According to mBJ, Cs$_2$GaBSe$_6$ in P2$_1$ has a hole mass (harmonic mean over directions) of 2.212 m_e.
At the MACE-MPA-0 (machine-learned potential) level, the (001) surface of NiFe in C2/m (17.0 Å film) shows a surface energy of 2.73 J/m².
At the PBE+D3(BJ) level, the In$_4$GaP$_5$(11$\bar{2}$0) surface in R3m (8.3 Å slab) (remark: doubtful: it includes the strain energy of another functional's geometry) shows a surface energy of 0.78 J/m².
According to GGA-PBEsol, Sr3Ca3Hg4 in Amm2 has a lattice constant a of 4.383 Å, a lattice constant b of 12.14 Å and a lattice constant c of 12.12 Å.